Calculated properties

| compound | case | theory | remark | shortest Co-Al distance [Å] | shortest Co-Cu distance [Å] | expansion normal to the boundary, relative to the clean one [Å] |
|---|---|---|---|---|---|---|
| (112) symmetric tilt grain boundary about the [1-10] axis in θ-CuAl₂, with Co replacing Al | solute coverage 1.21 atoms/nm² | r²SCAN | may include another fault beside the boundary; a lower structure may exist; a lower, rearranged form isn't counted | 2.43 | 2.54 | -0.11 |